First-principles data

Crystal & Symmetry & Case & Theory & Remark & Total magnetic moment per atom [Bohr magnetons per atom] \\
\hline
InFe & P6/mmm & 120° spin configuration & DFT-PBEsol & - & 0.00 \\
ReRb$_{2}$F$_{6}$ & P$\bar{3}$m1 & at the lattice parameters of K$_{2}$ReF$_{6}$ & DFT-HSE06 & - & 0.33 \\
Fe$_{4}$N$_{3}$ & I4/mmm & spin-polarized, FM & DFT-r2SCAN & - & 1.54 \\
CoFeC & P2/m & parallel spin configuration & WC & - & 0.58 \\
Sn$_{2}$CoNiLa & P4/nmm & - & DFT-r2SCAN & - & 0.20 \\
VSi$_{2}$C$_{3}$ & Cmc2$_{1}$ & Cmc21 ordered phase, 44% dissimilar pairs & optB86b-vdW & - & 0.16 \\
PtCoIr$_{2}$Si$_{2}$ & P3m1 & - & optB88-vdW & - & 0.15 \\
MnCu$_{2}$SiSSe$_{3}$ & Cm & at the lattice parameters of Cu$_{2}$CdSiSSe$_{3}$ & DFT-HSE06 & - & 0.62 \\
MnCu3Zn4 & P4/mmm & +1.5% biaxial strain in the (100) plane, other dimensions held & MS1 & - & 0.36 \\
LiCrO$_{2}$ (lithium chromite) & C2/m & - & SCAN & - & 0.00 \\
AlCr$_{2}$ & P$\bar{3}$m1 & up-up-down magnetic order & DFT-HSE06 & - & 0.00 \\
Mn5Sn6 & Immm & - & TASK & not the ground state & 1.72 \\
C10H8Br2F2Sb2Ni & P-1 & - & r2SCAN+rVV10 & - & 0.08 \\
YMn2P2 & I4/mmm & - & DFT-PBEsol & - & 0.29 \\
Ni$_{2}$MgO$_{3}$ & Cmmm & - & DFT-HSE06 & doubtful: the run may have ended in a false, metastable or unconverged electronic or spin state & 0.00 \\
CuAs2O6 & P-1 & on the lattice of CuV2O6 & DFT-HSE06 & - & 0.11 \\
Sn5RhU & P4/mmm & - & PBEsol+SOC & - & 0.26 \\
cubic CuZrF$_{6}$ & - & - & MVS & - & 0.12 \\
Ni$_{5}$Ir & P$\bar{6}$2m & - & DFT-PBEsol & - & 0.63 \\
MnPt7 & I4/mmm & - & DFT-PBEsol & - & 0.00 \\
AlPbMn$_{2}$ & P4/mmm & at the lattice parameters of Mn$_{2}$GaAl & DFT (LDA) & - & 0.67 \\
NiCdRbCsF$_{6}$ & F$\bar{4}$3m & AFM, alternating (111) planes & DFT-PBEsol & - & 0.00 \\
Os$_{2}$Pu & P6$_{3}$/mmc & shear strain of +0.75% between the [1$\bar{1}$00] and [11$\bar{2}$0] directions & DFT-PBEsol & - & 1.47 \\
Zn$_{2}$Mn$_{2}$HgSTe$_{4}$ & P1 & - & LAK & - & 1.00 \\